First-principles data

According to HSE06, a Ti–vacancy defect pair (Ti_Zr–V_O) in m-ZrO₂ (charge 0, spin 1, on the O site with 3 Zr at a mean 2.09 Å, about C1 symmetry, nucleus: O with 4 Zr at 2.10 to 2.28 Å, 4.92 Å from the atom with the most spin) (remark: the sign means little, as η is near 1) has a quadrupole coupling eQVzz/h of ¹⁷O of 0.65 MHz and a field-gradient asymmetry η of 0.91.

According to r2SCAN on HSE06 geometries, a C–Nb defect pair (C_O–Nb_Hf) in monoclinic HfO₂ in P2₁/c (charge 0, spin 1/2, on the O site with 4 Hf at a mean 2.20 Å, about C1 symmetry, nucleus: O with 3 Hf at 2.04 to 2.15 Å, 2.9 Å from the atom with the most spin) (remark: this charge is never the stable one) has a quadrupole coupling eQVzz/h of ¹⁷O of -0.55 MHz and a net spin on the atom (in its Voronoi cell) of 0.028 electrons.

According to r2SCAN on HSE06 geometries, a F–F defect pair (F_O–F_O) in quartz-type GeO₂ (charge +1, spin 1/2, about C1 symmetry, nucleus: O with 3 Ge at 1.82 to 2.08 Å, 2.08 Å from the atom with the most spin) (remark: this charge is never the stable one) has a quadrupole coupling eQVzz/h of ¹⁷O of 7.30 MHz and a net spin on the atom (in its Voronoi cell) of 0.090 electrons.

At the HSE06 level, a Si–H defect pair (Si_Al–Hᵢ) in theta-Al₂O₃ in C2/m (charge +1, spin 1/2, on the Al site with 4 O at a mean 1.77 Å, about C1 symmetry, nucleus: O with 1 Si at 1.66 Å and 2 Al at 1.91 to 1.96 Å, 2.16 Å from the atom with the most spin) (remark: this charge is never the stable one; the sign means little, as η is near 1) shows a quadrupole coupling eQVzz/h of ¹⁷O of -3.99 MHz and a field-gradient asymmetry η of 0.94.